Simulation summary

When strontium magnesium aluminum silicide (SrMgAl₂Si₂) (P-3m1, No. 164) is calculated with PET-MAD-S 1.6 (machine-learned potential), the heat of formation is -0.20 eV per atom.